We ran GGA-PBEsol on tetragonal MoTiSr2O6 [P4/mmm, no. 123] and found that its theoretical electronic band gap is 0.0 eV.